First-principles data

r2SCAN predicts that cubic palladium triphosphide (space group Im-3) has an imaginary part of the interband dielectric function at 3 eV of 16 and an imaginary part of the interband dielectric function at 5 eV of 7.9.

r2SCAN gives trigonal SiSn6Ti10 (space group P-31m) a DOS at the Fermi level (SOC included) of 0.67 per eV per atom.

r2SCAN predicts that trigonal Au2CNV4 (space group P-3m1) has a product of resistivity and electron mean free path along the least favourable axis of 21.1 ×10⁻¹⁶ Ω m².

r2SCAN predicts that the 119Sn Mössbauer spectrum of tetragonal RuSn3Y (space group I4mm) has a mean IS (vs. CaSnO3 or SnO2) of 2.00 mm/s.

r2SCAN + spin-orbit coupling predicts that monoclinic Ag2S3SnTeZn (space group Cm) has a spin-splitting energy ΔE (VB) of 13 meV, a linear-in-k valence-band spin-splitting parameter of 0.51 eV Å, a conduction-electron spin splitting of 12 meV and a spin-splitting coefficient α_CB of 0.71 eV Å.

r2SCAN+rVV10 predicts that C8H8Cl3N3O4S2 (space group P-1) has an atomic volume of 11.8 Å^3/atom.

r2SCAN+rVV10 gives LuBi3O4Cl4 (space group Amm2) an energy above the hull (EAH) of 7 meV atom⁻¹, a cohesive energy E_c of 4.39 eV per atom, a mass density of 7.67 g/cm3 and a heat of formation with spin-orbit effects included of -1.867 eV per atom.

r2SCAN predicts that YMg3Ag (space group P21/m) has a number of electrons in occupied 4d states per Y atom of 2.5, a band center ε_4d − E_F of occupied Y states of -1.60 eV, a number of electrons in occupied 4d states per Ag atom of 9.8 and a band center ε_4d − E_F of occupied Ag states of -5.55 eV.

r2SCAN+rVV10 gives orthorhombic Cl2S7Te (space group Pnma) a shortest S–S bond length of 2.01 Å and a minimum tellurium–chlorine bond distance d_min of 2.42 Å.

r2SCAN predicts that hexagonal Cu2ScZn (space group P63/mmc) has an imaginary part of the interband dielectric function at 3 eV of 14 and an imaginary part of the interband dielectric function at 5 eV of 7.9.

r2SCAN+rVV10 gives rhombohedral La8SSb3Te4 (space group R-3m) a 450 nm reflectance of 30 %, a 550 nm reflectance of 27 %, a 633 nm reflectance of 24 % and a 650 nm reflectance of 23 %.

r2SCAN gives Ag4TeS (space group Imma) a minimum silver–sulfur bond distance d_min of 2.68 Å and a minimum silver–tellurium bond distance d_min of 2.88 Å.

r2SCAN+rVV10 predicts that monoclinic K2Pu2S6Sn (space group C2/m) has an electric field gradient V_zz at K of -1.77 ×10²¹ V/m², an asymmetry parameter of the electric field gradient at K of 0.04, a K quadrupolar coupling magnitude of 2.58 MHz, a highest NQR transition frequency for K of 1.29 MHz, an electric field gradient V_zz at Sn of -4.43 ×10²¹ V/m² and an asymmetry parameter of the electric field gradient at Sn of 0.32.

r2SCAN predicts that orthorhombic FeRbS3Zr (space group Cmcm) has an electric field gradient V_zz at Zr of -2.15 ×10²¹ V/m², an asymmetry parameter of the electric field gradient at Zr of 0.84, a Zr quadrupolar coupling magnitude of 9.17 MHz and a highest NQR transition frequency for Zr of 2.49 MHz.

r2SCAN predicts that monoclinic europium(II) thiocyanate (space group C2/c) has a bulk modulus K of 29 GPa.

r2SCAN gives tetragonal Au2TiV5 (space group P-4m2) an electric field gradient V_zz at Ti of 1.05 ×10²¹ V/m², an asymmetry parameter of the electric field gradient at Ti of 0.01, a Ti quadrupolar coupling magnitude of 6.26 MHz and a highest NQR transition frequency for Ti of 1.34 MHz.